Sb2S2BrCl in Pmc21, #26 by HSE06+D3 -> calculated band gap 2.3 eV
Na2PdCl4 in P4/m, #83 by PBEsol -> calculated band gap 1.1 eV
Ca6Ti5GeO18 in P21, #4 by HSE06 -> calculated band gap 4.2 eV
Si2CN2H2 in Cmc21, #36 by r2SCAN+D4 -> calculated band gap 5.7 eV